Simulation summary

rev-vdW-DF2 gives an adlayer of Cp on Si-terminated ZrSi2(021) (axes c < a < b) (slab area 1.53 × 10⁻¹⁴ cm² per cell) an electron work function at a surface coverage of 2.6 nm⁻² of 4.16 eV, an average Bader charge per adsorbate at a coverage of 2.6 nm⁻² of -0.61 e, an electron work function at a surface coverage of 3.3 nm⁻² of 4.24 eV, an average Bader charge per adsorbate at a coverage of 3.3 nm⁻² of -0.76 e, an electron work function at a surface coverage of 3.9 nm⁻² of 4.11 eV and an average Bader charge per adsorbate at a coverage of 3.9 nm⁻² of -0.61 e.
DFT (r2SCAN) predicts that a freestanding 0.45-nm-diameter nanowire oriented along the [111] direction of Al (Fm-3m, #225) (7-atom repeat unit) (remark: this method missed its lab check on elements' work functions) has a WF of 4.48 eV.
rev-vdW-DF2//r2SCAN+rVV10 gives the Mo(110) surface carrying 1.2 adsorbed sulfur atoms per nm², with no termination before adsorption (periodic surface cell, 0.84 nm² in area) (remark: r2SCAN+rVV10 missed its lab check on level shifts) a work function (WF) of 4.86 eV and a change in surface work function compared with the surface before modification of 0.08 eV.
DFT (r2SCAN) gives a freestanding 0.63-nm-diameter nanowire oriented along the [110] direction of Rh (Fm-3m, #225) (6-atom repeat unit) (remark: this method missed its lab check on elements' work functions; magnetic here, unlike the bulk, perhaps spuriously) a WF of 4.56 eV.
PBEsol on rescaled r2SCAN geometries gives a free-standing 0.73 nm thick (110) film of Ag (Fm-3m) (5 atomic layers) (remark: this method missed its lab check on elements' work functions) a WF of 4.31 eV.
r2SCAN+rVV10 predicts that the coherent Pt/ZrN(100) film-substrate system, with Pt strained to the bare substrate (2 ML thick) has a work function (WF) of 5.67 eV, a minimum first-layer–substrate N distance of 2.06 angstrom, a first-layer Bader charge per atom of -0.32 e, a layer-resolved Hirshfeld spin moment per atom of the top layer, absolute value of 0.00 μ_B and a surface d-band center vs. EF, top layer of -1.53 eV.
rev-vdW-DF2 predicts that CH3-covered Co/Si-terminated CoSi(100) (slab area 1.17 × 10⁻¹⁴ cm² per cell) (remark: the surface itself rearranges) has an electron work function at a surface coverage of 11.1 nm⁻² of 4.39 eV, an average Bader charge per adsorbate at a coverage of 11.1 nm⁻² of -0.47 e, an electron work function at a surface coverage of 11.9 nm⁻² of 4.41 eV and an average Bader charge per adsorbate at a coverage of 11.9 nm⁻² of -0.48 e.
rev-vdW-DF2 gives an adlayer of NH2 on Si-terminated tetragonal WSi2(112) (1.24 nm² cell) an electron work function at a surface coverage of 0.8 nm⁻² of 4.28 eV and an average Bader charge per adsorbate at a coverage of 0.8 nm⁻² of -0.74 e.
rev-vdW-DF2 gives Al-covered W(110) surface (atomic Al adlayer) (slab area 1.14 × 10⁻¹⁴ cm² per cell) an electron work function at a surface coverage of 0.9 nm⁻² of 4.79 eV, an average Bader charge per adsorbate at a coverage of 0.9 nm⁻² of 0.66 e, an electron work function at a surface coverage of 8.8 nm⁻² of 4.49 eV, an average Bader charge per adsorbate at a coverage of 8.8 nm⁻² of 0.44 e, an electron work function at a surface coverage of 10.5 nm⁻² of 4.42 eV and an average Bader charge per adsorbate at a coverage of 10.5 nm⁻² of 0.43 e.
r2SCAN+rVV10 predicts that a pseudomorphic Zn film on Ir(110) (2 ML thick) has a work function (WF) of 4.79 eV, a minimum first-layer–substrate Ir distance of 2.68 angstrom, a first-layer Bader charge per atom of 0.34 e and a layer-resolved Hirshfeld spin moment per atom of the top layer, absolute value of 0.00 μ_B.
rev-vdW-DF2 predicts that an adlayer of SiH3 on Ru(0001) (1.02 nm² cell) has an electron work function at a surface coverage of 1.0 nm⁻² of 5.05 eV, an average Bader charge per adsorbate at a coverage of 1.0 nm⁻² of 0.23 e, an electron work function at a surface coverage of 5.9 nm⁻² of 4.18 eV, an average Bader charge per adsorbate at a coverage of 5.9 nm⁻² of 0.20 e, an electron work function at a surface coverage of 6.9 nm⁻² of 4.48 eV and an average Bader charge per adsorbate at a coverage of 6.9 nm⁻² of 0.18 e.
RPBE on rescaled r2SCAN geometries gives a freestanding 3.04 nm (110) film of AlNi (Pm-3m, #221) (15 layers of atoms, upper face decorated with ordered fluorine adatoms at an areal density of 8.6 nm⁻²) (remark: this method missed its lab check on elements' work functions) a work function Φ averaged over both faces of 4.88 eV.
RPBE on rescaled r2SCAN geometries predicts that a freestanding 0.43-nm-diameter nanowire oriented along the [100] direction of NiSi2 (Fm-3m, #225) (6 atoms per unit cell, composition Ni2Si4) (remark: this method missed its lab check on elements' work functions; partly reconstructed from the ideal cut; counted from a Fermi level inside its gap) has a WF of 4.24 eV.
PBEsol on rescaled r2SCAN geometries predicts that a freestanding 0.85-nm-diameter nanowire oriented along the [2-1-10] direction of WC (P-6m2, #187) (16 atoms per unit cell, composition W8C8) (remark: this method missed its lab check on elements' work functions) has a WF of 4.81 eV.
rev-vdW-DF2 predicts that an overlayer of CH3C on Si-terminated NbSi2(10-12) (slab area 1.53 × 10⁻¹⁴ cm² per cell) (remark: the surface itself rearranges; lies above a mixture of thinner and denser layers in rev-vdW-DF2) has an electron work function at a surface coverage of 5.2 nm⁻² of 3.99 eV, an average Bader charge per adsorbate at a coverage of 5.2 nm⁻² of -1.64 e, an electron work function at a surface coverage of 9.1 nm⁻² of 3.62 eV and an average Bader charge per adsorbate at a coverage of 9.1 nm⁻² of -1.53 e.
r2SCAN+rVV10 gives Mg adatom (single atom) on defect-free freestanding graphene (adatom at its adsorption site, supercell with 72 sheet atoms) a vacuum level on the atom's side minus Fermi level of 4.33 eV.
RPBE on rescaled r2SCAN geometries predicts that a freestanding 1.03-nm-diameter nanowire oriented along the [010] direction of PtSi (Pnma, #62) (20 atoms per unit cell, composition Pt10Si10) (remark: this method missed its lab check on elements' work functions) has a WF of 4.68 eV.
PBEsol on rescaled r2SCAN geometries gives a freestanding 1.09-nm-diameter nanowire oriented along the [110] direction of Ta (Im-3m, #229) (24-atom repeat unit) (remark: this method missed its lab check on elements' work functions) a WF of 3.75 eV.
PBEsol on rescaled r2SCAN geometries predicts that a freestanding 1.69 nm (111) film of AlPt (P213, #198) (thickness: 24 atomic layers, surfaces: nonequivalent, top termination: Pt, cut 0.87 Å above the next Al layer) (remark: this method missed its lab check on elements' work functions) has a work function Φ averaged over both faces of 4.75 eV.
rev-vdW-DF2 predicts that tetragonal MoSi2(112) slab with Si termination and a CN adsorbate layer (slab area 1.24 × 10⁻¹⁴ cm² per cell) (remark: the surface itself rearranges; may be far too high, as forms that rebuild the surface were set aside) has an electron work function at a surface coverage of 11.3 nm⁻² of 7.58 eV and an average Bader charge per adsorbate at a coverage of 11.3 nm⁻² of -1.51 e.
rev-vdW-DF2 predicts that an adlayer of SiF on Si-terminated CoSi2(111) (1.12 nm² cell) has an electron work function at a surface coverage of 0.9 nm⁻² of 5.26 eV, an average Bader charge per adsorbate at a coverage of 0.9 nm⁻² of 0.16 e, an electron work function at a surface coverage of 3.6 nm⁻² of 5.53 eV, an average Bader charge per adsorbate at a coverage of 3.6 nm⁻² of 0.07 e, an electron work function at a surface coverage of 5.4 nm⁻² of 5.65 eV and an average Bader charge per adsorbate at a coverage of 5.4 nm⁻² of 0.07 e.
DFT (r2SCAN) gives a free-standing 1.16 nm thick (100) film of Nb (Im-3m) (7 atomic layers) (remark: this method missed its lab check on elements' work functions) a WF of 3.49 eV.
r2SCAN+rVV10 gives an inhibitor layer of 1,2-ethanedithiol (bound by ethanedithiol → C2H5S2* + ½ H2) on TiN (100), bare (lateral cell area 1.78 nm², 0.6 molecules per square nanometre) a surface work function of 3.12 eV.
r2SCAN+rVV10 gives the coherent Co/TiC(100) film-substrate system, with Co strained to the bare substrate (2 ML thick) a work function (WF) of 4.14 eV, a minimum first-layer–substrate C distance of 1.93 angstrom, a first-layer Bader charge per atom of 0.04 e, a layer-resolved Hirshfeld spin moment per atom of the top layer, absolute value of 2.16 μ_B and a surface d-band center vs. EF, top layer of -1.88 eV.